First-principles data

Q: What does r2SCAN+rVV10 shifted to the HSE06 gap give for CaIn$_{2}$Se$_{4}$ [I422]?
A: The static refractive index n(0) is 2.63, the high-frequency dielectric constant is 6.92, the n at 589 nm is 2.89, the long-wavelength birefringence is 0.238, the birefringence (λ = 589 nm) is 0.324 and the direct absorption edge (α = 1 μm⁻¹) is 2.57 eV.

Task: estimate the r2SCAN shifted to the HSE06 gap + SOC result for Pb$_{2}$As$_{3}$O$_{6}$Cl [Pnma].
Answer: static refractive index n(0) 2.09, high-frequency dielectric constant 4.37, n at 589 nm 2.16, long-wavelength birefringence 0.027, birefringence (λ = 589 nm) 0.026 and ν$_{d}$ 23

Q: What does r2SCAN+rVV10 shifted to the HSE06 gap give for GdSI [Pmmn]?
A: The static refractive index n(0) is 2.16, the high-frequency dielectric constant is 4.68, the n at 589 nm is 2.27, the long-wavelength birefringence is 0.092, the birefringence (λ = 589 nm) is 0.114 and the ν$_{d}$ is 15.

Task: estimate the r2SCAN shifted to the HSE06 gap result for CaCu2GeSe4 [I-42m].
Answer: static refractive index n(0) 2.70, high-frequency dielectric constant 7.30, n at 589 nm 3.19, long-wavelength birefringence 0.017, birefringence (λ = 589 nm) 0.054 and direct absorption edge (α = 1 μm⁻¹) 1.88 eV

Q: What does r2SCAN+rVV10 shifted to the HSE06 gap give for SnSe$_{2}$ [I$\bar{4}$2d]?
A: The static refractive index n(0) is 2.68, the high-frequency dielectric constant is 7.17, the n at 589 nm is 3.12, the long-wavelength birefringence is 0.028, the birefringence (λ = 589 nm) is 0.066 and the direct absorption edge (α = 1 μm⁻¹) is 2.12 eV.
In the lab, SnSe2 (CdI2 type, P-3m1) shows a size of the birefringence of 0.38 (single crystal, at 1000 nm). In the lab, SnSe2 (P-3m1) shows a refractive index of 2.88 (along c) and an electronic permittivity of 9.4 (along c, infrared reflectivity).

Task: estimate the r2SCAN shifted to the HSE06 gap result for PdCr$_{6}$S$_{8}$ [R$\bar{3}$].
Answer: static refractive index n(0) 3.89, high-frequency dielectric constant 15.1, n at 589 nm 3.47, long-wavelength birefringence 0.081, birefringence (λ = 589 nm) 0.615 and direct absorption edge (α = 1 μm⁻¹) 0.87 eV

Task: estimate the r2SCAN+rVV10 shifted to the HSE06 gap result for Rb$_{4}$CrS$_{4}$ [P4$_{2}$/nmc].
Answer: static refractive index n(0) 1.95, high-frequency dielectric constant 3.81, n at 589 nm 2.11, long-wavelength birefringence 0.030, birefringence (λ = 589 nm) 0.076 and direct absorption edge (α = 1 μm⁻¹) 2.45 eV

Q: What does r2SCAN+U shifted to the HSE06 gap give for Ba$_{2}$GaUO$_{6}$ [Fm$\bar{3}$m]?
A: The static refractive index n(0) is 2.03, the high-frequency dielectric constant is 4.12, the n at 589 nm is 2.07, the ν$_{d}$ is 39, the direct absorption edge (α = 1 μm⁻¹) is 5.38 eV and the calculated E$_{onset}$ − E$_{g}$ is 1.36 eV.